Simulation summary

- MnCrS2 [Pnnm]: r2SCAN maximum local moment m_max 4.26 μ_B, magnetisation μ0M 0.00 T, E(lowest non-FM order) − E(FM) -139 meV per magnetic atom
- Ge2VO6 [P42/mnm, #136]: PBE maximum local moment m_max 0.76 μ_B, magnetisation μ0M 0.00 T, E(lowest non-FM order) − E(FM) -19 meV per magnetic atom
- Cs2MoCl6 (cesium hexachloromolybdate(IV)) [Fm-3m, #225]: r2SCAN+U+rVV10 (remark: the magnetic order is undecided) maximum local moment m_max 1.45 μ_B, magnetisation μ0M 0.09 T, E(lowest non-FM order) − E(FM) 0.0 meV per magnetic atom
- Pb3W2Tc2O13 [P1]: r2SCAN+U maximum local moment m_max 1.51 μ_B, magnetisation μ0M 0.00 T
- Li2MnTeSe [I212121]: HSE06 maximum local moment m_max 4.40 μ_B, magnetisation μ0M 0.00 T, E(lowest non-FM order) − E(FM) -48 meV per magnetic atom
- NaAg2CuF6 [P21, #4]: r2SCAN maximum local moment m_max 1.08 μ_B, magnetisation μ0M 0.00 T, E(lowest non-FM order) − E(FM) -11 meV per magnetic atom
- LaCuO2Br [Cmcm]: r2SCAN+rVV10 maximum local moment m_max 0.64 μ_B, magnetisation μ0M 0.00 T, E(lowest non-FM order) − E(FM) -5 meV per magnetic atom
- CuCo2FeS4 [C2, #5]: r2SCAN maximum local moment m_max 3.35 μ_B, magnetisation μ0M 0.00 T
- LiNbCo2 [Fm-3m, #225]: r2SCAN maximum local moment m_max 1.33 μ_B, magnetisation μ0M 0.00 T, absolute value of the spin polarization at EF 0.0 %, E(lowest non-FM order) − E(FM) -115 meV per magnetic atom
- UNBr (uranium nitride bromide) [P4/nmm, #129]: r2SCAN+rVV10 maximum local moment m_max 1.68 μ_B, magnetisation μ0M 0.00 T
- FeIClF [P42mc, #105]: r2SCAN+rVV10 maximum local moment m_max 3.67 μ_B, magnetisation μ0M 0.00 T, E(lowest non-FM order) − E(FM) -46.3 meV per magnetic atom
- L21 Cu2MnAl: r2SCAN maximum local moment m_max 3.73 μ_B, magnetisation μ0M 0.86 T, absolute value of the spin polarization at EF 9 %, E(lowest non-FM order) − E(FM) 96 meV per magnetic atom; vs lab value: ordered moment 4 μB (Heusler, for Mn), saturation magnetisation 0.912 T (0 K)
- FeMoO(PO4) [Pnma, #62]: r2SCAN+U maximum local moment m_max 3.39 μ_B, magnetisation μ0M 0.12 T, E(lowest non-FM order) − E(FM) -50 meV per magnetic atom
- KCrO(SO4) [C2/c, #15]: r2SCAN+U (remark: the magnetic order is undecided) maximum local moment m_max 2.39 μ_B, magnetisation μ0M 0.00 T, E(lowest non-FM order) − E(FM) -1 meV per magnetic atom
- LuMn5Bi6 [R-3m]: r2SCAN maximum local moment m_max 4.23 μ_B, magnetisation μ0M 0.77 T, absolute value of the spin polarization at EF 40 %, E(lowest non-FM order) − E(FM) 10 meV per magnetic atom
- Co3Fe2TiO8 [R-3m, #166]: r2SCAN maximum local moment m_max 3.57 μ_B, magnetisation μ0M 0.08 T, E(lowest non-FM order) − E(FM) -170 meV per magnetic atom